Within DFT (r2SCAN), AuHfLi₂ (space group F4̄3m) (on the lattice of HfAuZn2) is found to have a mean nearest-neighbour distance of 2.785 Å and an average distance from the Li site to its 8 nearest neighbors of 2.785 Å. InRb₂S₄Sc (space group P2/m) was studied in r2SCAN+D3(BJ)-ATM, where its wavenumber of the lowest-lying optical phonon at the Brillouin zone centre (negative if imaginary) equals 63.06 cm-1, its average ε_∞ equals 5.173 and its orientationally averaged refractive index in the long-wavelength limit equals 2.274. Al₃GaIn₂Sr₂Zn₂ (space group C2) was studied in PET-OMat-S (machine-learned potential), where its bulk modulus equals 44 GPa. Within PET-MAD-S 1.6 (machine-learned potential), Cd₂MgTe₄Zn (space group Pmm2) is found to have a formation energy of -0.7 eV/atom.